First-principles data

compound, case, functional, remark, result
β-Si3N4(0001) slab terminated by 6.0 NH2 and 6.0 NH per square nanometer of surface, "surface N atom (bonded to 2 Si, and to Hf of the adsorbate; 1.4 Å below the adsorbate-free surface's top heavy atom) beside the adsorbed product of the step N-HfCl(NH2)2* + NH3 → N-Hf(NH2)3* + HCl (earlier: HfCl4 binds at N-H and loses Cl as HCl, then NH3 replaces the grafted group's Cl with NH2, releasing HCl (twice)), coverage = 0.67/nm2", PBEsol ΔSCF on r2SCAN+rVV10 geometries, "its lab check passed, but had no case like this; the product may have lower forms", N 1s core-electron binding energy (CEBE) from the adsorbate-free substrate's vacuum level on a scale anchored to one measured line 399.92 eV; ΔBE(N 1s) vs. the substrate peak -0.63 eV
"biaxially strained H-covered Si(001)-(2×1), ε = +3.0%", "reaction SiH4(g) + H* → SiH3* + H2(g) (exchange with a surface group; the molecule's Si atom gives one of its own H atoms to the leaving group, and takes the surface's) at a surface Si atom, slab model with a 2.51 nm² lateral cell", rev-vdW-DF2//r2SCAN+rVV10, not checked against measurements, "activation energy with respect to the adsorbed reactant 2.21 eV; saddle-point energy relative to the separated reactants 1.99 eV; Ea,rev (from adsorbed products) 2.22 eV; max(Ej − Ei) over all states i and later states j of the reaction path, including the desorbed state 2.21 eV"
rutile TiO2, "oxygen vacancy (V(O)), charge +1, spin 1/2, about Cs symmetry, nucleus: Ti with 5 O at 1.75 to 1.98 Å, 2.84 Å from the atom with the most spin", PBEsol on HSE06 geometries, "hardly checked against measurements for such a metal; the defect's images may have set the spin's place; its structure isn't quite that of the measured centre; the orbital term is left out, and may be large", A_dip(⁴⁷Ti) (A∥ = A_iso + 2A_dip) -1.01 MHz
SiI3N(CH3)2 adsorbed on Si-terminated NbSi2(10-12), -, r2SCAN+rVV10//rev-vdW-DF2, the same calculation in rev-vdW-DF2 missed its lab check on binding energies, "ΔG of adsorption at 200 °C and a pressure of 10 Pa, harmonic adsorbate model 0.49 eV; ΔG of adsorption at 300 °C and a pressure of 10 Pa, harmonic adsorbate model 0.79 eV; ΔG of adsorption at 400 °C and a pressure of 10 Pa, harmonic adsorbate model 1.10 eV"